Computed values

SrZn2P2 (space group P-3m1) by r2SCAN meta-GGA => lowest E_f (antisite pair) 3.91 eV